DFT results

We ran LDA on rescaled PBEsol geometries on the A step (close-packed, with a square microfacet) on the (111) surface of Rh (Fm-3m) (1 ML high, unreconstructed) (remark: not checked against measurements; not resolved from the numerical error) and found that its A in the step energy per length β(w) = β0 + A/w² (w = terrace width) is 207 meV Å.
We ran RPBE//rev-vdW-DF2 on the reaction Mo(C6H6)2* + O* → Mo(C6H6)* + cyclo[CH(O)CHCHCHCHCH]* on Mo(110) (remark: this method puts whole depositions too far uphill) and found that its ΔrE for separately adsorbed species is -0.52 eV.
When the reaction RuCl2(PMe3)2* → RuCl2(PMe3)2(g) at the added Ru atom (originally bonded to 3 Ru) on Ru(0001) surface with an adatom (surface unit cell of 1.57 nm²) is calculated with rev-vdW-DF2//r2SCAN+rVV10 (remark: not checked against measurements; a state may be metastable; its electronic state is in doubt), the energy cost of releasing the etch product from the surface into the gas phase is 3.65 eV.
We ran DFT (r2SCAN) on Si on Ga's site at the threading edge (a-type) dislocation in GaN (P63mc) (Burgers vector 1/3⟨11-20⟩, line along [0001], glide plane (1-100), core structure: 5/7 ring, one defect per 10.4 Å of line) (remark: this method missed its lab check in Si) and found that its Eb to the dislocation (Eb > 0 attractive), EF − E_VBM = 1.14 eV is 0.91 eV and its Eb to the dislocation (Eb > 0 attractive), EF − E_VBM = 1.99 eV is 1.82 eV.
When the C–vacancy pair (VSi–CSi) in Si (spin state with total moment 0 μB for defect charge 0 and 1 μB for defect charge -1) is calculated with HISS (remark: the spin is unsure; may be a broken-symmetry spin state; such values missed their lab check), the vertical luminescence energy for conduction-band electron capture, initial defect charge 0 is 0.41 eV, the vertical photoionization energy for electron emission from charge state -1 is 0.73 eV, the vertical luminescence energy for valence-band hole capture, initial defect charge -1 is 0.70 eV and the vertical photoionisation energy for hole release from charge state 0 is 1.01 eV.
We ran HSE06 on r2SCAN geometries on a Zn atom (bonded to 5 O; 3.77 Å from the defect) at an O vacancy holding one H (charge +1; as H on metal; the missing O was bonded to 3 In and 1 Zn; nearest metals Zn at 1.6 Å, In at 2.1 Å, In at 2.6 Å, Zn at 3.0 Å and In at 3.0 Å) in In-Ga-Zn oxide (amorphous, 5:1:3 metal atomic ratio) (remark: such values missed their lab check; a learned potential made the glass) and found that its ⁶⁷Zn quadrupole coupling constant (C_Q) is 17.1 MHz.
We ran DFT (r2SCAN) on Al at the Σ5 (310)[001] symmetric tilt grain boundary in fcc Cu (dopant on Cu site, 1.24 dopant atoms/nm²) and found that its nearest-neighbour Al–Cu spacing (minimum) is 2.59 Å, its aluminum solute charge by Bader partitioning is 1.42 e and its normal expansion relative to the clean grain boundary is 0.02 Å.
When the Si–N bond-breaking reaction between H2SO4 and SiF3-N(SiH3)2 (silicon nitride in the cluster approximation) under aqueous conditions (3 extra explicit H2O, [preassociated etchant] = 1 M, associative mechanism) is calculated with ωB97M-V/SMD//B3LYP-D4 (remark: this method missed its lab check), the electronic energy of the fourth transition state relative to the separated reactants (Si-O forms and H transfer) is -34.5 kJ/mol, the ΔE_elec of adduct IM4 relative to the isolated reactants is -57.3 kJ/mol, the ΔE_elec of TS5 (Si-N bond rupture) relative to infinitely separated reactants is -37.1 kJ/mol and the electronic energy ΔE of the product complex referenced to the free reactants is -74.4 kJ/mol.
When the Nb + Lu system (two neutral atoms in free space) (lowest-lying state found, unrestricted orbitals) is calculated with scalar-relativistic r2SCAN, the net unpaired electron count at an internuclear distance of 0.8 Å is 0.00, the net unpaired electron count at an internuclear distance of 0.9 Å is 2, the net unpaired electron count at an internuclear distance of 1 Å is 2, the net unpaired electron count at an internuclear distance of 1.1 Å is 2, the net unpaired electron count at an internuclear distance of 1.2 Å is 2 and the net unpaired electron count at an internuclear distance of 1.3 Å is 2.
When the dissociative (e,2e) reaction of gas-phase NbF yielding Nb⁺ and atomic F is calculated with CCSD(T)//ωB97X-D3(BJ) (remark: not checked against measurements; an atom's spin-orbit lowering may be too small), the minimum energy thermochemically required for the reaction at 0 K is 12.66 eV.
When the gas-phase reaction Cu(OiPr) → CuH + Me2CO is calculated with ωB97M-V//PBE0-D3(BJ) (remark: not checked against measurements), the heat of reaction at 298 K (ΔH, negative if exothermic) is 36.9 kJ/mol, the ΔGr at 298 K and 1 bar is -9 kJ/mol, the ΔGr at 500 K and 1 bar is -40 kJ/mol and the ΔGr at 700 K and 1 bar is -70 kJ/mol.
When the N-Ga pair (NO–GaZn) in ZnO (charge 0, atom: N with 1 Ga at 1.84 Å and 3 Zn at 1.94 to 1.95 Å, part of the defect) is calculated with DFT (r2SCAN), the ground-state Bader charge of N is -1.52 e.
When substitutional B on the P site (BP) in GaP (q = -2, n_def = 1 × 10²⁰ cm⁻³, no scattering by free carriers) is calculated with r2SCAN + T-matrix and Boltzmann transport (remark: this method missed its lab check on dopants that give free carriers; the defect's scattering is probably a little low), the lattice thermal conductivity κL at room temperature for a boundary mean free path of 20 nm is 7.13 W m⁻¹ K⁻¹, the lattice thermal conductivity κL at room temperature for a boundary mean free path of 100 nm is 18.2 W m⁻¹ K⁻¹ and the lattice thermal conductivity κL at room temperature for a boundary mean free path of 1000 nm is 45.8 W m⁻¹ K⁻¹.
We ran RPBE//rev-vdW-DF2 on CH3CHCH(a) → CH3CCH(a) + H(a) on the Al-terminated (100) face of RuAl and found that its activation energy from the adsorbed reactant is 1.46 eV.
We ran r2SCAN+rVV10 on polar orthorhombic (Pca2_1) Hf0.5Zr0.5O2, Al on 6.25% of cation sites, Sc on 6.25% of cation sites, compensating O vacancies on 3.12% of O sites (no applied stress, one SQS realization with cell contents Hf14Zr14Al2Sc2O62) (remark: a more distorted form of the stress-free polar phase is lower) and found that its ECN of Sc is 5.6, its average first-shell bond length of Sc is 2.110 Å, its ECN of O is 3.3 and its average first-shell bond length of O is 2.111 Å.
When an O atom (bonded to 2 Hf at 1.97 to 2.10 Å and 1 Ti at 2.08 Å; 3.0 Å from the defect's centre; 2.0 Å into the monoclinic HfO2(010) from the electrode's outer plane) at interstitial F (2.0 Å into the monoclinic HfO2(010) from the electrode's outer plane) in a stack of monoclinic HfO2(010) between TiN(001) electrodes is calculated with PBEsol ΔSCF on r2SCAN geometries (remark: atoms' shifts narrowly missed their lab check; one small model of the interface; the stack has a lower, rebuilt form; includes a wider rearrangement of the stack; atoms move off their sites; the oxide's binding energies are probably too high), the Fermi-level-referenced O 1s binding energy (calibrated with one measured line) is 530.80 eV.
We ran HSE06 ΔSCF on r2SCAN+rVV10 geometries on a Cl atom (in Cl2Si; bonded to Si; one of 2 alike) of reacted SiCl2 (turned into Cl2H2NSi (with NH2 from the slab, on Si)) on (0001) surface of β-Si3N4 with NH2 and NH coverages of 6.0 and 6.0 nm⁻² (surface concentration Γ = 0.67 nm⁻²) (remark: its lab check passed, but had no case like this; other products may be lower) and found that its binding energy Eb of the chlorine 2p3/2 level with respect to the vacuum level of the surface without adsorbates (calibrated to one measured line) is 203.47 eV.
When the reaction O-H* + O-SiH2(NHtBu)* → (O)2SiH2* + tBuNH2 (later ligand exchange; following O-H* + SiH2(NHtBu)2 → O-SiH2(NHtBu)* + tBuNH2; the grafted Si is bonded to one O of the surface) on amorphous InGaZnO4 with 6.9 OH per nm² (1.16 nm² cell) is calculated with ωB97M-V//r2SCAN+rVV10 (remark: not checked against measurements; one patch of a glass that a learned potential made), the overall reaction energy to separated products, best site found is 0.25 eV.
When one impact of a neutral 6.8 eV Xe atom on clean (111) surface of platinum (at peak projectile force in an impact at 45° to the surface normal on a slab at 0 K, incoming line at perpendicular distances of 1.72 and 1.99 Å from two uppermost Pt atoms) is calculated with r2SCAN molecular dynamics (remark: one trajectory, not a mean), the instantaneous force on the projectile is 8.9 eV/Å, the distance between the projectile and the nearest Pt atom is 2.23 Å, the projectile position along the inward surface normal, with the highest host atom as zero is -2.05 Å and the E_kin,proj is 4.31 eV.
We ran LAK on r2SCAN geometries on an In atom (neighbours O at 2.06, 2.10, 2.11, 2.17 and 2.30 Å; nearest metal Ga at 2.92 Å; 4.73 Å from the defect) at an O vacancy (charge +1; the missing O was bonded to 2 In and 1 Ga; nearest metals Ga at 1.9 Å, In at 2.1 Å, In at 2.4 Å, Ga at 3.0 Å and Ga at 3.4 Å) in amorphous In-Ga oxide (In:Ga = 1:2) (remark: a learned potential made the glass; this form is never the stable one in HSE06) and found that its integrated s spin density within the atom's PAW sphere is 0.004 electrons, its p contribution to the atom's net spin in its projector augmented-wave (PAW) sphere is 0.003 electrons and its d-projected spin population within the atomic PAW sphere is 0.001 electrons.
When the reaction [C4H12NSi]* + Mo(MeCp)(CO)2(NO) → [C4H12NSi]Mo(MeCp)(CO)(NO)* + CO (Mo(MeCp)(CO)2(NO) = dicarbonyl(methylcyclopentadienyl)(nitrosyl)molybdenum) at a full inhibitor layer of bis(dimethylamino)dimethylsilane (bound by SiMe2(NMe2)2 + H* → SiC4H12N* + C2H7N; 1.8 per nm²), less one molecule per cell, on a-Al2O3 (7.2 OH/nm²) (1.11 nm² surface unit cell) is calculated with ωB97M-V//r2SCAN+rVV10 (remark: not checked against measurements; an unconfirmed saddle; one patch of a glass that a learned potential made; the slab has a lower form), the apparent activation energy relative to the separated reactants is 0.91 eV and the Ea from the adsorbed state is 2.16 eV.
When the reaction O-H* + SiMe3(OMe) → O-SiMe3* + MeOH (SiMe3(OMe) = methoxytrimethylsilane) on methylated amorphous SiO2 (a model of SiOCH), with 2.8 Si-CH3 and 1.4 OH per nm² (1.45 nm² cell, gas at 10 Pa) is calculated with transition-state theory on rev-vdW-DF2//r2SCAN+rVV10 (remark: this method missed its lab check on sticking probabilities; one patch of a glass that a learned potential made; the slab may have a lower form), the log10 of the net rate per site in s⁻¹ at 150 °C, for this reaction in the absence of competing ones is -9.3, the log10 of the net rate per site in s⁻¹ at 250 °C, for this reaction in the absence of competing ones is -8.0, the log10 of the net rate per site in s⁻¹ at 350 °C, for this reaction in the absence of competing ones is -7.1 and the log10 of the net rate per site in s⁻¹ at 450 °C, for this reaction in the absence of competing ones is -6.4.
When an interstitial H atom (H_{i}) in h-BN (P63/mmc) (at the measured lattice, charge -1, atom: N with 3 B at 1.42 to 1.54 Å, 2.2 Å from the defect) is calculated with DFT (r2SCAN), the ground-state Bader charge of N is -2.20 e and the Bader charge difference Δq of N (defective minus pristine crystal) is 0.02 e.
When the gas-phase dissociative ionization e⁻ + AlMe3(CO) → AlMe3⁺ + CO + 2 e⁻ is calculated with ωB97M-V//ωB97X-D3(BJ) (remark: not checked against measurements), the minimum energy thermochemically required for the reaction at 0 K is 9.16 eV.
When single Ag atom on unsupported 1H-phase WSe2 monolayer with one substitutional O at an upper-face Se site is calculated with HSE06+rVV10 on r2SCAN+rVV10 geometries (remark: the same calculation in r2SCAN+rVV10 missed its lab check), the adsorption energy at the most stable site, relative to the isolated atom (positive = bound) is 0.66 eV, the energy at the penetration transition state, referenced to the free atom is 3.62 eV, the relative energy of the deepest site (zero: adatom on pristine sheet) is -0.05 eV and the saddle-point energy for permeation through the sheet, relative to an adatom on the pristine sheet is 4.23 eV.
When a 3-layer stack of MoSe2 in AbA CaC AbA stacking (sites lettered from the bottom, anions in capitals) is calculated with DFT-LDA (remark: not checked against measurements), the calculated Eg is 0.94 eV.
We ran RPBE ΔSCF on r2SCAN+rVV10 geometries on a C atom (bonded to 3 H and C) of intact adsorbed EtOH on Ir(111) with a quarter monolayer of O adsorbed at fcc hollows in a (2×2) pattern (surface concentration Γ = 0.98 nm⁻²) and found that its C 1s XPS peak position on a Fermi-referenced binding-energy scale calibrated with one measured line is 284.50 eV.
We ran r2SCAN+rVV10//rev-vdW-DF2 on the reaction AlCpCl2* → AlCl2* + (Cp)* on Al/Ni-terminated NiAl(110) (remark: the same calculation in rev-vdW-DF2 missed its lab check; the top lies below the separated reactants or products) and found that its activation energy from the adsorbed reactant is -0.01 eV and its Ea,app (from the gas-phase reactant) is -1.70 eV.
We ran HSE06 on r2SCAN geometries on an O atom (bonded to 3 Ga; 3.40 Å from the defect) at interstitial H (charge +1; as a hydroxyl; nearest metals Ga at 2.3 Å, Ga at 2.4 Å, Ga at 2.5 Å, Ga at 2.7 Å and Ga at 3.1 Å) in amorphous Ga2O3 (remark: such values missed their lab check; a learned potential made the glass) and found that its oxygen-17 quadrupolar coupling C_Q is 7.20 MHz.
We ran DFT (r2SCAN) on oxygen vacancy with 2 incorporated hydrogen atoms near the interface of amorphous Al2O3 on amorphous In3GaZn2O8 (z = 0.4 Å into amorphous In3GaZn2O8, with z = 0 at interface 1) (remark: one site in one model; a lower structure may be missing; the passivant doesn't stay bonded at the defect; not checked against measurements) and found that its binding energy of 2 H atoms relative to separate interstitials 5.3 Å into amorphous In3GaZn2O8 (positive if bound), Fermi level at the amorphous In3GaZn2O8 valence-band edge is -1.84 eV, its E_bind (>0 if bound) with respect to 2 separate H_i at 5.3 Å inside a-In3GaZn2O8, EF at the a-In3GaZn2O8 mid-gap is -1.84 eV and its Eb (positive = bound) vs. 2 isolated interstitial H atoms 5.3 Å into a-In3GaZn2O8, EF at the CBM of a-In3GaZn2O8 is -1.84 eV.
We ran CCSD(T)//ωB97X-D3(BJ) on the gas-phase DEA reaction PFCl2 + e⁻ → PCl2⁻ + F (remark: not checked against measurements) and found that its minimum energy thermochemically required for the reaction at 0 K is 3.36 eV.
We ran r2SCAN+rVV10 on a free-standing (01-11) film of 6 cation layers cut from hexagonal (P-3m1) La2O3 (2×1 slab supercell, top and bottom each binding 3 HCl per 55 Å² cell, (hkl) in the 3.9 × 3.9 × 6.1 Å setting) (remark: not checked against measurements; sensitive to the arrangement of H) and found that its mean length of the bonds from μ_2-H2O to cations on the lower-vacuum-level face is 2.69 Å and its average Bader charge q(H2O) at sites with 2 nearest-neighbour cations on the face of lower vacuum level is 0.00 e.